Compound, Symmetry, Case, Theory, Result
orthorhombic PtSi, -, -, LDA (VWN), mean density of states in a window of roughly ±0.2 eV centred on EF 0.232 states/eV per atom
HfZr₂TiN₄, C2/m, -, DFT (PBEsol), mean density of states in a window of roughly ±0.2 eV centred on EF 0.361 states/eV per atom
HfNbCN, R3m, +3% [11̄00] uniaxial strain, DFT (PBE), mean density of states in a window of roughly ±0.2 eV centred on EF 0.346 states/eV per atom; average Fermi velocity 6.421 10⁵ m/s; strain energy per atom 13.36 meV atom⁻¹; longitudinal stress in uniaxial tension (+) or compression (−) 12.05 GPa
PtSb₄, Ccce, at the lattice parameters of PtPb₄, DFT (PBEsol), mean density of states in a window of roughly ±0.2 eV centred on EF 0.597 states/eV per atom
Mo4CoPtNi2, P4/mmm, -, vdW-DF, mean density of states in a window of roughly ±0.2 eV centred on EF 0.847 states/eV per atom; spin polarization near EF 2.12 %; largest on-site spin moment 0.658 μB
HfMoSe₃Te, P3m1, (0001) in-plane biaxial strain of +1%, DFT (LDA), mean density of states in a window of roughly ±0.2 eV centred on EF 0.352 states/eV per atom
In₂CuSn, C2/m, under 2 GPa, PBEsol+D3(BJ), mean density of states in a window of roughly ±0.2 eV centred on EF 0.373 states/eV per atom; average Fermi velocity 11.49 10⁵ m/s
KLaTa2O6, P4/mmm, -, DFT (r2SCAN), mean density of states in a window of roughly ±0.2 eV centred on EF 0.284 states/eV per atom
NiO, -, "2D slab, strained +0.75% along both in-plane axes", DFT (r2SCAN), "mean density of states in a window of roughly ±0.2 eV centred on EF 0.474 states/eV per atom; spin polarization near EF -45.55 %; largest on-site spin moment 1.196 μB; average in-plane stress σ2D (+ tensile, − compressive) 1.595 N/m"
FeNi₂, I4/mmm, -, DFT (PBEsol), mean density of states in a window of roughly ±0.2 eV centred on EF 0.832 states/eV per atom; average Fermi velocity 3.557 10⁵ m/s; spin polarization near EF -52.71 %; largest on-site spin moment 2.543 μB; isotropically averaged Drude plasma energy 6.161 eV; ωp (basal plane) 6.519 eV
HfTiC₂, R3̄m, -, DFT (PBE), mean density of states in a window of roughly ±0.2 eV centred on EF 0.149 states/eV per atom
α-YAl₃, -, -, DFT (PBE), mean density of states in a window of roughly ±0.2 eV centred on EF 0.335 states/eV per atom